| compound | symmetry | method | remark | formation energy [eV atom⁻¹] |
|---|---|---|---|---|
| Au2Zn2F7 | C2/m | hybrid DFT (HSE06) | doubtful: it includes the strain energy of another functional's geometry | -1.6 |
| Y4SnPTe2 | P2/m | DFT (r2SCAN) | doubtful: it includes the strain energy of another functional's geometry | -1.5 |